DFT results

Task: estimate the r2SCAN meta-GGA result for an In atom (bonded to 5 O; 2.69 Å from the defect) at interstitial H (charge -1; as a hydroxyl; nearest metals In at 2.7 Å, In at 2.7 Å, In at 2.7 Å, Ga at 2.8 Å and In at 3.2 Å) in In-Ga-O in the amorphous phase (In:Ga at. ratio 3:1) (remark: not checked against measurements; a learned potential made the glass; metals trap two of the electrons, and in HSE06 such forms are almost never as stable as charge +1; includes a lasting rearrangement of the glass; without the cell's charged background, about 0.2 eV higher per unit of positive charge; with the core hole its sign may differ).
Answer: initial-state contribution to the In 1s binding energy shift from the average over In atoms in the defect-free film -0.07 eV and initial-state In 1s core-level binding energy shift relative to the same atom in the defect-free structure 0.12 eV

Task: estimate the r2SCAN meta-GGA result for an In atom (bonded to 6 O; 3.46 Å from the defect) at interstitial H (charge +1; as a hydroxyl; nearest metals Zn at 2.3 Å, Zn at 2.5 Å, In at 2.7 Å, Zn at 2.7 Å and In at 2.9 Å) in In-Zn-O in the amorphous phase (In:Zn at. ratio 1:1) (remark: not checked against measurements; a learned potential made the glass; includes a lasting rearrangement of the glass; without the cell's charged background, about 0.2 eV higher per unit of positive charge; with the core hole its sign may differ).
Answer: initial-state contribution to the In 1s binding energy shift from the average over In atoms in the defect-free film 0.06 eV and initial-state In 1s core-level binding energy shift relative to the same atom in the defect-free structure 0.17 eV